polar orthorhombic (Pca21) HfO2 with Sr on 3.12% of the cation sites and compensating vacancies on 1.56% of the O sites, (111) film at 0% biaxial strain, one quasi-random Hf31SrO63 cell, single domain, axis 1 the long one and 3 along the polarization as counted from fluorite by DFT-LDA (remark: not checked against measurements) -> effective piezoelectric coefficient d33,f of a clamped film along the film normal -1.88 pm/V
InAs (indium arsenide), Sn_{As} defect, defect charge -1, concentration 1e20 cm⁻³, carrier-phonon scattering not included by PBEsol (partly with r²SCAN force constants) + T-matrix and Boltzmann transport (remark: the same calculation in r2SCAN missed its lab check on dopants that give free carriers; the defect's scattering is probably a little low; the host's gap nearly or wholly closes in this functional) -> mode-averaged phonon-defect scattering rate at 0.5 THz with only the interatomic force constants (IFCs) perturbed 0.061 ns⁻¹, mode-averaged phonon-defect scattering rate at 1 THz with only the interatomic force constants (IFCs) perturbed 3.4 ns⁻¹, mode-averaged phonon-defect scattering rate at 1.5 THz with only the interatomic force constants (IFCs) perturbed 51 ns⁻¹, mode-averaged phonon-defect scattering rate at 2 THz with only the interatomic force constants (IFCs) perturbed 39 ns⁻¹
two-atom system of uncharged Pd and Cd in free space, lowest state found, referenced to the free atoms by scalar-relativistic ωB97M-V (remark: not checked against measurements) -> interatomic potential energy U(r) at r = 0.8 Å 603.9 eV, interatomic potential energy U(r) at r = 0.9 Å 375.3 eV, interatomic potential energy U(r) at r = 1 Å 242.8 eV, interatomic potential energy U(r) at r = 1.1 Å 158.9 eV, interatomic potential energy U(r) at r = 1.2 Å 104.5 eV, interatomic potential energy U(r) at r = 1.3 Å 68.89 eV
amorphous InGaZnO4 quenched at 3 K/ps, O atom (bonded to 2 In, 1 Ga and 1 Zn; 3.45 Å from the defect) at interstitial H (charge -1; as H on metal; nearest metals Zn at 1.6 Å, Zn at 1.8 Å, Ga at 2.8 Å, Ga at 3.0 Å and In at 3.1 Å) by HSE06 on r²SCAN geometries (remark: such values missed their lab check; a learned potential made the glass; usually not the lowest form at this charge) -> oxygen-17 quadrupolar coupling C_Q 2.30 MHz
N on O's site in amorphous In-Ga-Zn oxide (In:Ga:Zn = 4:2:3), at an O site originally bonded to Ga at 1.83 Å, Zn at 2.03 Å, In at 2.18 Å by HSE06 (relaxed in HSE06) (remark: a learned potential made the glass; not checked against measurements, and a related check on crystals missed; one site in one model) -> acceptor level (-1/0) below E_c 0.41 eV, acceptor level (-1/0) above E_v 1.80 eV
HF on Co/Si-terminated CoSi(100) by rev-vdW-DF2 -> F–H bond distance in the adsorbate 0.95 Å
the gas-phase dissociative electron attachment e⁻ + VO2Br → VOBr⁻ + O by B2GP-PLYP-D3(BJ)//ωB97X-D3(BJ) (remark: not checked against measurements) -> thermochemical threshold at 0 K 4.46 eV
bare Ru(0001) surface, reaction Ru(dmbd)(CO)3 → Ru(dmbd)(CO)2* + CO* (Ru(dmbd)(CO)3 = tricarbonyl(2,3-dimethylbutadiene)ruthenium) at a full inhibitor layer of pyridine (bound by pyridine → pyridine*; 2.5 per nm²), less one molecule per cell,, surface cell area 1.57 nm², p = 10 Pa by transition-state theory on r²SCAN+rVV10 (remark: not checked against measurements; an unconfirmed saddle; with estimated vibrations) -> Arrhenius E_a of the reaction from the adsorbed state at 250 °C 0.09 eV, log10 A (s⁻¹), reaction from the adsorbed state, 250 °C 13.1, log k (base 10, k in s⁻¹) for the surface reaction from the adsorbed state at 250 °C 12.2, log10 of the backward rate constant (s⁻¹) at 250 °C 7.2, log10 of the reactive sticking probability at 250 °C 0.0
polar orthorhombic (Pca21) Hf0.5Zr0.5O2 with Er on 12.5% of the cation sites and compensating vacancies on 3.12% of the O sites, stress-free, one quasi-random Hf14Zr14Er4O62 cell by r²SCAN+rVV10 (remark: not checked against measurements) -> Hill average of the bulk modulus, K_H 212 GPa, arithmetic mean of the Voigt and Reuss shear moduli 92 GPa
gaseous HfCp2, name: bis(cyclopentadienyl)hafnium by PBE0-D3(BJ)//ωB97X-D3(BJ) (remark: not checked against measurements; more diffuse functions might bind the anion more) -> vertical detachment energy (VDE) of the anion 0.26 eV
CaAg in Cmcm by GGA-PBEsol (remark: not checked against measurements) -> ballistic conductance per unit area across the (111) plane 0.586 ×10¹⁵ S/m², average Sharvin conductance per unit area over all plane orientations 0.555 ×10¹⁵ S/m²
pseudomorphic Ni/Cu(111) by GGA-PBEsol (remark: the same calculation in r2SCAN+rVV10 missed its lab check on wetting) -> formation energy per atom of monolayer 1 relative to the unstrained bulk metal (negative = wetting) 0.26 eV, layer 2 addition energy per atom, relative to the equilibrium bulk metal 0.05 eV, layer 3 addition energy per atom, relative to the equilibrium bulk metal 0.01 eV, γ(1 ML/substrate) − γ(bare substrate), with μ_metal = E_bulk 0.75 J m⁻², adsorption energy per atom of the first monolayer, free-atom reference (positive = exothermic) 5.20 eV, overlayer-to-subsurface energy difference per atom, E_sub − E_surf, for the first ML capped by one substrate layer -0.21 eV
Ce-substituted brookite TiO2 (1 Ce replacing Ti per 8 formula units), no external stress by GGA-PBEsol (remark: the same calculation in r2SCAN+rVV10 missed its lab check; these methods wrongly put other TiO2 phases below rutile; the brookite cell's phonons weren't tested) -> relative energy (rutile = 0) -60.7 meV per formula unit
two-atom system of uncharged Ar and Rb in free space, lowest state found, referenced to the free atoms by scalar-relativistic Hartree-Fock (remark: not checked against measurements) -> interatomic potential energy U(r) at r = 3 Å 0.323 eV, interatomic potential energy U(r) at r = 3.25 Å 0.191 eV, interatomic potential energy U(r) at r = 3.5 Å 0.127 eV
stepped 4H-SiC(0001) surface with bilayer steps, H-terminated except at the reaction site, reaction SiHCl3(g) → SiHCl2* + Cl* (dissociative adsorption; SiHCl2 goes to the C atom and Cl to the Si atom) at an atom of a step's edge and a top atom bonded to it (bare C and bare Si), surface supercell of 2.62 nm² by r²SCAN+rVV10 (remark: not checked against measurements) -> binding energy before reaction (negative if bound) -0.63 eV, energy of the product relative to the separated reactants -2.61 eV
amorphous Al2O3 surface at a coverage of 7.2 OH per nm², surface O atom (bonded to 3 Al, and to In of the adsorbate; 1.8 Å below the adsorbate-free surface's top heavy atom) beside intact adsorbed InCl3, at a coverage of 0.90/nm² by r²SCAN ΔSCF on r²SCAN+rVV10 geometries (remark: its lab check passed, but had no case like this; one small patch, and a learned potential made the glass; the surface is metastable, as it has a lower form; a bond of the surface opens) -> binding energy E_b of the oxygen 1s level with respect to the vacuum level of the surface without adsorbates (calibrated to one measured line) 535.93 eV, O 1s core-level shift with respect to the substrate line -0.10 eV, O 1s initial-state shift vs. the substrate line 0.07 eV, final-state term of ΔE_B(O 1s) relative to the substrate peak -0.17 eV
wz-AlN alloyed with P at an anion fraction of 4.17%, variable-cell relaxation to zero stress, Al48P2N46 supercell by r²SCAN+rVV10 -> average volume per cation 21.36 Å3, lattice parameter ratio c/a 1.600, mean wurtzite internal parameter u 0.3822
tetragonal zirconia, Na_{i} defect by r²SCAN -> distance between Na and its nearest neighbor O in the 0 charge state 2.17 Å
cubic yttrium oxide in Ia-3, Ce_{Y} defect, 8a site, CN = 6 (O), d_avg = 2.28 Å by HSE (remark: less sure for a partly filled d or f shell; the carriers may be the host's own; a charge may not be stable; the host's gap may be too narrow; not checked against measurements) -> acceptor level (-1/0) above E_v 5.37 eV, acceptor level (-1/0) below E_c 0.28 eV
Ia-3 phase of In2O3 in which aluminum substitutes for 6.25% of the indium atoms (1.9×10²¹ dopants per cm³), periodically repeated neutral dopants, site with 6 O neighbors and point symmetry -3, r2SCAN lattice constants of the pristine host, no SOC by LAK on r²SCAN geometries (remark: not checked against measurements; another form is close in energy, and other methods may prefer it) -> E_V(doped) − E_V(undoped) with the host cores aligned 0.048 eV, unfolded spectral weight of the valence band maximum 88 %, proportion of the VBM wavefunction residing on Al 0.1 %, shift of the conduction band minimum on doping, referenced to the host atomic cores 0.044 eV, spectral weight retained by the conduction band edge 100 %, Al contribution to the conduction band minimum 1.6 %
bare GaAs(110), surface As atom (bonded to 3 Ga, and to Zn of the adsorbate; 0.2 Å below the adsorbate-free surface's top heavy atom) beside reacted ZnEt2 (split into C2H5Zn (on As) and C2H5 (on Ga)), coverage 0.74 per nm² by PBEsol ΔSCF on r²SCAN+rVV10 geometries (remark: its lab check passed, but had no case like this; other products may be lower) -> As 3d5/2 core-level shift with respect to the substrate line 0.09 eV
F substitutional at the Te site of freestanding single-layer 2H-WTe2 by r²SCAN+rVV10+SOC (remark: such values missed their lab check) -> donor level (0/+1) above E_v 0.22 eV, donor level (0/+1) below E_c 0.63 eV, ε(+1/0) vs. vacuum -4.37 eV, acceptor level (-1/0) above E_v 0.79 eV, acceptor level (-1/0) below E_c 0.07 eV, ε(0/-1) vs. vacuum -3.80 eV
AlN (aluminum nitride), P_{i} defect by HSE (remark: a lower state may be missing; an unsure finite-size correction; the host's gap may be too narrow; this method missed its lab check) -> transition level (+3/+5) above E_v 1.20 eV, transition level (+3/+5) below E_c 4.40 eV
gas-phase ligand exchange Si(CH3)3(N(CH3)2) + BH3 → SiH(CH3)3 + BH2N(CH3)2 by CCSD(T)//ωB97X-D3(BJ) (remark: not checked against measurements) -> activation enthalpy at 298 K relative to the separated reactants on the singlet surface -28.1 kJ/mol
interstitial oxygen in amorphous indium gallium zinc oxide (In:Ga:Zn = 5:1:6), at a site where it rests at charge 0 as a peroxide ion, with O bonded to In at 2.20 Å, In at 2.28 Å, In at 2.55 Å, and O bonded to In at 2.23 Å, In at 2.28 Å, Zn at 2.40 Å, Fermi level at the conduction band minimum, against ½O2 by r²SCAN (remark: a learned potential made the glass; not checked against measurements, and a related check on crystals missed; one site in one model) -> defect formation energy E^f[X^q] for q = 0 0.58 eV
the gas-phase dissociative ionization e⁻ + CF2Cl → CF2⁺ + Cl + 2 e⁻ by ωB97M-V//ωB97X-D3(BJ) (remark: not checked against measurements) -> thermochemical threshold at 0 K 13.41 eV
bare Ir(111), surface Ir atom (bonded to 9 Ir, and to Sn of the adsorbate; 0.1 Å above the adsorbate-free surface's top heavy atom) beside reacted SnCl4 (split into Cl3Sn (on Ir) and Cl (on Ir)), coverage 0.98 per nm² by PBEsol ΔSCF on r²SCAN+rVV10 geometries (remark: its lab check passed, but had no case like this; other products may be lower) -> Ir 4f7/2 XPS peak position on a Fermi-referenced binding-energy scale calibrated with one measured line 60.31 eV, Ir 4f7/2 core-level shift with respect to the substrate line -0.49 eV
borophosphosilicate glass with three B and two P to 14 Si (modelled as Si28B6P4O75), one Kr atom, at one cell's lowest site, centred 3.09 Å from the nearest atom of the undisturbed glass, closest contact Kr to O 3.23 Å by r²SCAN on r²SCAN+rVV10 geometries (remark: not checked against measurements; the glass is a bond-switching model) -> solution energy (relative to the free gas, negative if bound) 0.02 eV
H/Si(001)-(2×1) (fully covered apart from the reacting sites), band of the antisymmetric deformation of GeH3 bonded to Ge (4 modes per cell) at the reacting site after the step Ge2H6(g) → GeH3* + GeH3* (at the two atoms of one dimer (bare Ge and bare Ge)), simulation cell of 2.4 nm² by rev-vdW-DF2 (remark: the product may have lower forms) -> harmonic freq. (intensity-weighted avg.) 846 1/cm
two-atom system of uncharged Si and Nb in free space, lowest state found, referenced to the free atoms by scalar-relativistic LDA (remark: not checked against measurements) -> interatomic potential energy U(r) at r = 1.1 Å 65.74 eV, interatomic potential energy U(r) at r = 1.2 Å 40.81 eV, interatomic potential energy U(r) at r = 1.3 Å 24.99 eV, interatomic potential energy U(r) at r = 1.4 Å 14.90 eV, interatomic potential energy U(r) at r = 1.5 Å 8.332 eV, interatomic potential energy U(r) at r = 1.6 Å 3.847 eV
decomposition of adsorbed CHCCHCHCHC to adsorbed CCHCHCHC and adsorbed CH on the Cu(111) surface by r²SCAN+rVV10//rev-vdW-DF2 (remark: the same calculation in rev-vdW-DF2 missed its lab check) -> forward activation barrier from the adsorbed reactant 1.85 eV
the gas-phase dissociation CF2=CH → C2HF + F, parent molecule: 2,2-difluorovinyl radical by B2GP-PLYP-D3(BJ)//ωB97X-D3(BJ) (remark: not checked against measurements) -> bond dissociation energy at 0 K 2.61 eV